DFT results

With PBEsol on r2SCAN+rVV10 geometries, we obtain for a superlattice of alternating (001) layers of anatase TiO2 and SiO2 (repeated bilayers of 1 and 1 cation planes, free of stress, I-4m2 symmetry, axes follow the ideal anatase cell, labeled so that a ≤ b) (remark: not checked against measurements) a mean Born effective charge Z*aa of Si of 3.92 e, a ⟨Z*bb⟩ of Si of 3.92 e, a site-averaged BEC of Si along c of 4.19 e, a mean Born effective charge Z*aa of Ti of 5.58 e, a ⟨Z*bb⟩ of Ti of 5.58 e and a site-averaged BEC of Ti along c of 4.65 e.